formula; space group; system; method; remark; result; experimental value
Li5As; R32; -; PET-MAD-S 1.6 (machine-learned potential); -; mean atomic volume 16.5 A^3/atom; -
Al6SiGe; P-6m2, hexagonal; +3% uniaxial deformation along [1-100], cell otherwise fixed; PET-OMAD-S (machine-learned potential); -; "energy relative to the unstrained structure 4.358 meV atom⁻¹; uniaxial tensile stress (negative in compression) 2.687 GPa"; -
Sn4N4Cl3Br; -; atomically thin sheet; DFT (PBEsol); doubtful; electron affinity 4.96 eV; -
Ag; Fm-3m, cubic; -; WC; -; "density of states N(E) averaged over approximately E_F ± 0.2 eV 0.256 states/eV per atom; Fermi velocity averaged over the Fermi surface 14.38 10⁵ m/s"; -
Mo2NbTaSe8; -; atomically thin sheet, +1.5% in-plane uniaxial strain perpendicular to the shortest lattice vector, other dimensions fixed; DFT (PBE); -; "density of states N(E) averaged over approximately E_F ± 0.2 eV 0.585 states/eV per atom; energy relative to the unstrained structure 2.254 meV atom⁻¹; σ_2D (uniaxial, tensile positive) 1.386 N/m"; -
Ge4STeSe2; Pm, monoclinic; -0.5% (001) biaxial strain; PBE0@PBE; -; calculated E_g^dir 1.827 eV; -
Ge3N4; I-43d, cubic; -; DFT (PBE); -; "volumetric mass density 5.544 g/cm3; mean distance to the closest neighbouring atom 1.872 Å; lattice parameter along the a axis 6.898 Å; shortest Ge nearest-neighbor distance 1.872 Å"; Ge3N4 (phase not stated): density = 5.25 g/cm³ (300 K)
SnHfO4; Cmmm, orthorhombic; uniaxial [010] strain of -2%; PBE0@PBE; -; calculated E_gap 4.97 eV; -
Ga3AsSb2; I-4m2; -; DFT (PBEsol); -; elastic modulus C44 42.44 GPa; -
LiMnPO4; P-42c; -; PBE+U; -; largest local magnetic moment (spin contribution) 4.043 μ_B; LiMnPO4 (olivine, Pnma): ordered moment = 5.2 μB (for Mn, neutron diffraction)
NaTl-type AlLi; -; -; optB86b-vdW; -; "density of states N(E) averaged over approximately E_F ± 0.2 eV 0.181 states/eV per atom; Fermi velocity averaged over the Fermi surface 5.340 10⁵ m/s"; -
AgZr; P4/nmm, tetragonal; lattice parameters set to TiAg values; r2SCAN meta-GGA; -; "mean distance to the closest neighbouring atom 2.816 Å; average distance from the Zr site to its 12 nearest neighbors 2.940 Å"; -
CdNa2Ge; F-43m, cubic; lattice parameters set to Na2CdPb values; PBE+SOC; -; calculated E_gap 0.00 eV; -
C49 HfSi2; -; -; SCAN; -; density of states N(E) averaged over approximately E_F ± 0.2 eV 0.211 states/eV per atom; -
Ba3GeO5; I4/mcm, tetragonal; +1.5% (001) biaxial strain; PET-OMat-S (machine-learned potential); -; "energy relative to the unstrained structure 2.180 meV atom⁻¹; average in-plane normal stress (+ tensile, − compressive) 1.288 GPa"; -
NiPt2Co; Pmmm, orthorhombic; -; MACE-MPA-0 (machine-learned potential); -; "Hill shear modulus 97.00 GPa; Young's modulus (Voigt–Reuss–Hill average) 255.2 GPa; ν (Hill average) 0.315; longitudinal sound speed in the polycrystalline material 4.801 km/s; speed of sound (shear waves, polycrystal) 2.494 km/s; Debye temperature from elastic constants 348.8 K"; -
CdSe; -; atomically thin sheet; r2SCAN meta-GGA; doubtful; electron affinity 4.46 eV; -
Mo4Te3S5; Cm, monoclinic; -1.5% (100) biaxial strain; GLLB-SC; -; electron effective mass m* 0.54 mₑ; -
ScCuCl4; P2/m, monoclinic; -; HSEsol; -; calculated E_g^dir 2.046 eV; -
NbTaN2; Pmmn, orthorhombic; at p = 5 GPa; r2SCAN+rVV10; -; density of states N(E) averaged over approximately E_F ± 0.2 eV 0.392 states/eV per atom; -
NbLaBa2O6; Fm-3m, cubic; -; HSEsol; -; calculated E_g^dir 4.394 eV; -
AlSc2N3; Imm2, orthorhombic; -; DFT (PBEsol); -; "reciprocal of the direction-averaged inverse hole effective mass 2.058 mₑ; Hill shear modulus 53.22 GPa; Young's modulus (Voigt–Reuss–Hill average) 143.9 GPa; ν (Hill average) 0.352; longitudinal sound speed in the polycrystalline material 8.272 km/s"; -
TiSiO4; Cmmm; +4.5% uniaxial strain along [001], other dimensions held; DFT (PBEsol); doubtful; mean clamped-ion dielectric constant 5.853; -
Sn2Ca2SrBa; Pmn21, orthorhombic; shear strain of +3.6% between the [001] and [100] directions; DFT (PBEsol); doubtful: the gap is so narrow that the bands may be inverted; reciprocal of the direction-averaged inverse hole effective mass 0.372 mₑ; -